Formula  Space group  System  measured  Functional  Remark  Result
Ti3W2Al11  P4mm  Sn substituting for Al (site 1 of 7), 9.09% Sn  -  WC  -  density of states within about 0.4 eV of the Fermi level 0.471 states/eV per atom
In4Al2P3Sb3  Cm, #8  -  -  PW91  doubtful: it includes the strain energy of another functional's geometry  formation energy -0.19 eV per atom
AlGa  P4/mmm, #123  -  -  rVV10  doubtful: it includes the strain energy of another functional's geometry  energy of mixing from Al and Ga in the Fm-3m structure 61.58 meV/atom
Hf2ZrSe6  -  Ta substituting for Hf in a sheet, 25% Ta  -  GGA-PBE  -  work function 5.21 eV
CsLuS2  R-3m  (11-20) surface, 8.1 Å film  -  RPBE  -  computed band gap 2.53 eV
GeBi2Te4  R-3m, #166  Sb_Bi center, 1/8 substitution  undoped GeBi2Te4 (R-3m): band gap = 0.2 eV (0 K)  rev-vdW-DF2  -  computed widest gap near the Fermi level 0.471 eV; computed gap between filled and empty levels 0.471 eV
Si3Ge  P-4m2, #115  -  -  r²SCAN  -  highest zone-centre vibration of the computed cell 494.7 cm⁻¹; energy of mixing from Ge and Si in the Fd-3m structure 7.371 meV/atom
ZnCd3S4  P-43m, #215  -  -  GGA-PBE  -  bulk modulus 57 GPa
Si7C  P3m1  -  -  GGA-PBE  -  density of states within about 0.4 eV of the Fermi level 0.093 states/eV per atom; energy of mixing from C and Si in the P63/mmc structure 221.7 meV/atom
MnPSe3  C2/m, #12  2D sheet, layer number N = 1  -  rev-vdW-DF2  -  density of states within about 0.2 eV of the Fermi level 0.408 states/eV per atom; spin polarisation near the Fermi level 47.41 %; largest spin moment on one atom 4.040 μB
Sn2WMoS8  Pmm2  Al substituting for Sn (site 1 of 2), 1 in 4  -  optB88-vdW  doubtful: it includes the strain energy of another functional's geometry  substitution energy -1.59 eV
Mg2GeSiO6  R3, #146  Sn_Mg center (site 2 of 2), 1/8 substitution  -  DFT-LDA  -  lattice constant a 4.876 Å; lattice constant c 13.79 Å; mean distance from the doped site to its 6 nearest neighbours 2.323 Å; change in volume per atom 4.576 %